DFT results

With DFT (PBEsol), we obtain for ordered CuAl0.5Ga0.5S2 [I-4, tetragonal] (remark: doubtful: it includes the strain energy of another functional's geometry) an energy of mixing from CuGaS2 and CuAlS2 in the I-42d structure of 1.947 meV/atom.